DFT results

Q: What does HSE give for Cu2SbTe3(010) in Cc, No. 9 (22.0 Å slab)?
A: The workfunction is 5.32 eV.

Q: What does GGA-PBEsol give for Ti5AgAl4 in P4/mmm?
A: The density of states within about 0.4 eV of the Fermi energy is 0.915 states/eV per atom.

Q: What does PET-OMat-S (machine-learned potential) give for a neutral missing silicon atom (v_Si) (site 3 of 7) in Ge5Si7 in Pm, No. 6 (24-site supercell, μ_Si at the Si-rich limit)?
A: The formation energy E_f is 2.36 eV.

Q: What does r²SCAN give for Cu2O7W2 in P-1, No. 2?
A: The formation energy from the elements is -1.75 eV atom⁻¹.

Q: What does rMGGAC give for Li2AgPSe4 in I-42m?
A: The onset of the high-absorption region (α ≥ 10/μm) is 2.777 eV, the reflectivity R(λ = 589 nm) is 18.70 %, the real part of the complex refractive index at 589 nm is 2.523, the absorption index k at 589 nm is 0.000, the real part of the complex refractive index at 193 nm is 2.083 and the absorption index k at 193 nm is 0.735.

Q: What does r²SCAN give for a chromium-for-platinum substitution (Cr_Pt) in CuF6Pt in P-1, No. 2 (substitution level 1/6)?
A: The net spin magnetic moment per cell is 8 μ_B and the largest local magnetic moment (spin contribution) is 1.734 μ_B.

Task: estimate the r²SCAN result for neutral copper at an interstitial site (Cu_i) in Al2GaInSb4 in Amm2, No. 38 (supercell of 32 atoms).
Answer: maximum host-atom displacement Δr_max 0.139 Å

Task: estimate the r²SCAN result for a palladium-for-tantalum substitution (Pd_Ta) (site 1 of 3) in Se2Ta in P-6m2, No. 187 (substitution level 1/16) (remark: doubtful: it includes the strain energy of another functional's geometry).
Answer: ΔE_sub 1.76 eV

Task: estimate the r²SCAN result for As4HfNbTi4Zr2 in Amm2, No. 38.
Answer: density of states within about 0.4 eV of the Fermi energy 0.575 states/eV per atom, modulus of rigidity (Hill average) 68.41 GPa, E_Hill 178.5 GPa, mixing enthalpy with respect to Cmcm HfZrTi2As2 and Cmcm NbZrTi2As2 -2.913 meV per atom, Poisson's ratio (Hill) 0.305 and aggregate compressional wave velocity V_P 5.661 km s⁻¹

Q: What does GGA-PBEsol give for a tin-for-arsenic substitution (Sn_As) in Al6AsN3P2 in Pm, No. 6 (substitution level 1/4)?
A: The ΔE_sub is 1.93 eV.

Q: What does WC give for PuRu(110) in Pm-3m, No. 221 (9.4 Å slab) (remark: doubtful)?
A: The density of states within about 0.2 eV of the Fermi energy is 2.721 states/eV per atom, the near-E_F spin polarization is 73.95 % and the largest local magnetic moment (spin contribution) is 4.731 μ_B.

Q: What does MACE-MPA-0 (machine-learned potential) give for CoCrTi2 in Fm-3m, No. 225?
A: The lowest zone-centre optic mode frequency (negative when imaginary) is 211.9 cm-1.